With DFT-HSE06, we obtain for monoclinic (P21/c) Hf0.5Zr0.5O2 with Ga on 12.5% of the cation sites and compensating vacancies on 3.12% of the O sites (stress-free, one quasi-random Hf14Zr14Ga4O62 cell) an average low-frequency dielectric constant at constant strain of 17.8, a smallest principal component of the clamped static dielectric tensor of 15.9, an intermediate principal clamped static permittivity ε^S of 17.8 and a maximum principal value of the clamped static dielectric tensor (constant strain) of 19.6.
With DFT-r2SCAN, we obtain for the monoclinic P21/c phase of ZrO₂ with 3.12% uncompensated vacancies on the O sublattice (clamping: polar-phase (111) plane at +2% biaxial strain, orientation: lowest in energy for this phase, cell: Zr₃₂O₆₂) (remark: not checked against measurements) an average low-frequency dielectric constant at constant strain of 22.0, a clamped out-of-plane static dielectric constant, long axis tilted ~55° and 2-fold axis ~55° from the film normal, the normal lying within the obtuse angle of 22.4, a one third of the trace of the optical dielectric tensor of 5.61, a smallest principal component of the clamped static dielectric tensor of 18.4, an intermediate principal clamped static permittivity ε^S of 23.6 and a maximum principal value of the clamped static dielectric tensor (constant strain) of 23.9.
With DFT (LDA), we obtain for ZrO₂ in the tetragonal P42/nmc structure with Bi replacing 18.8% of the cations, charge-balanced by vacancies on 4.69% of the O sites (σ = 0, single SQS configuration, Zr₂₆Bi₆O₆₁) (remark: the same calculation in r2SCAN+rVV10 missed its lab check; the cell is held, and may deform if free) an average low-frequency dielectric constant at constant strain of 43.0, a smallest principal component of the clamped static dielectric tensor of 38.0, an intermediate principal clamped static permittivity ε^S of 43.8 and a maximum principal value of the clamped static dielectric tensor (constant strain) of 47.3.
With DFT-r2SCAN, we obtain for La-doped m-HfO₂ (space group P21/c), 6.25 cat.% La, with 1.56% compensating and 1.56% uncompensated vacancies on the O sites (σ = 0, single SQS configuration, Hf₃₀La₂O₆₂) (remark: not checked against measurements) an average low-frequency dielectric constant at constant strain of 18.8, a one third of the trace of the optical dielectric tensor of 4.82, a smallest principal component of the clamped static dielectric tensor of 15.8, an intermediate principal clamped static permittivity ε^S of 19.5 and a maximum principal value of the clamped static dielectric tensor (constant strain) of 21.2.